Simulation summary

gaseous CdBr2 in the saturated vapor over solid CdBr2, layered structure, space group R-3m, 1 formula unit per primitive cell | r2SCAN-D4//rev-vdW-DF2 (remark: the same calculation in rev-vdW-DF2 missed its lab check on differences between like compounds; melting and decomposition are ignored; the volume may be wrong, to judge by measurements) | mole fraction at the temperature giving a vapor pressure of 1 Torr: 0.99